Computed values

crystal; system; theory; sphere-integrated magnetic moment on the N after 66.49 fs [Bohr magnetons]; sphere-integrated magnetic moment on the N after 122 fs [Bohr magnetons]; sphere-integrated magnetic moment on the N after 144.46 fs [Bohr magnetons]; sphere-integrated magnetic moment on the N after 160.36 fs [Bohr magnetons]; sphere-integrated magnetic moment on the N after 174.63 fs [Bohr magnetons]
initially bare TiN(100), with N replaced by 3 Cl at 2.8 per nm²; recoil ejection of N from the surface, N atom 2.65 Å below the topmost atom, with 4 N-Ti bonds to the surface, 11.79 eV recoil along the outward surface normal, 0.71 nm² cell, 0 K, single trajectory; r²SCAN molecular dynamics; 0.70; 0.89; 1.76; 1.91; 1.92